Computed values

1. vacancy-ordered double perovskite Rb2PtCl6 (Fm-3m), neutral Cl vacancy, 36-atom cell, from the pure elements: SevenNet-0 (machine-learned potential) energy of formation 0.91 eV